Compound & System & Functional & Remark & Bader charge transfer per unit area, bottom Au (positive when this Au donates electrons) [e/nm²] & net Bader charge per unit area of the upper W [e/nm²] \\
\hline
the fcc Au(111) / bcc W(110) junction & listed from the bottom up, matched at 14:15 surface cells, strained by up to 1.3%, close-packed rows parallel & r²SCAN & an idealized interface & -4.1 & 4.1 \\